Calculated properties

Task: estimate the r2SCAN+SOC result for the (11-20) surface of NaLuSe<sub>2</sub> (R-3m) (10.0 Å thick film).
Answer: E<sub>vac</sub> − E<sub>VBM</sub> 4.91 eV